Simulation summary

| Compound | System | Functional | Remark | Reaction free energy at 25 °C [kJ/mol] |
|---|---|---|---|---|
| formation of S(O)₂(OH)(OIn(OH)₂(H₂O)) and PH₃ from H₂SO₄ and In(OH)₂(PH₂)(H₂O) in water | 1 molar in pure water, molecules treated as undissociated, explicit solvent omitted | DLPNO-CCSD(T)/CBS//B3LYP-D4 plus ωB97M-V/SMD solvation | checked against only a few measurements | -61.0 |
| formation of ScF₂(OH)(H₂O) and Sc(OH)₃(H₂O) from H₂O and Sc(OH)₂(OScF₂(H₂O))(H₂O) in aqueous solution | 1 molar in pure water, molecules treated as undissociated, explicit solvent omitted | DLPNO-CCSD(T)/CBS//B3LYP-D4 plus ωB97M-V/SMD solvation | checked against only a few measurements | 36.7 |